## tetragonal ScO₂ (P4₂/mnm, #136)
hybrid DFT (HSE06) results
theoretical energy band gap: 0.0 eV

## monoclinic La₅Ge₄ (C2/m, #12)
HISS results
theoretical energy band gap: 0.0 eV

## triclinic Pt₂Ni₂AgRu₃ (P1, #1)
hybrid DFT (HSE06) results
theoretical energy band gap: 0.0 eV

## tetragonal Cu₂GeSb₂ (I4̄2d, #122)
hybrid DFT (HSE06) results
theoretical energy band gap: 0.0 eV